Simulation summary

- TiSn3Se8 (P2/m), +2.4% uniaxial strain along [100]: DFT (r2SCAN) near-Fermi-level density of states (DOS, window half-width ≈ 0.4 eV) 0.231 states/eV per atom
- V9Ti2Re (Cmmm): hybrid DFT (HSE06) near-Fermi-level density of states (DOS, window half-width ≈ 0.4 eV) 1.002 states/eV per atom, ΔH_mix relative to V₃Re (P4/mmm) and V₃Ti (P4/mmm) 1.105 meV/atom
- PbGe₁₂Si₃ (P3m1): BEEF-vdW near-Fermi-level density of states (DOS, window half-width ≈ 0.4 eV) 0.127 states/eV per atom
- Zr3ZnIn2 (P4/mmm): DFT (LDA) near-Fermi-level density of states (DOS, window half-width ≈ 0.4 eV) 0.757 states/eV per atom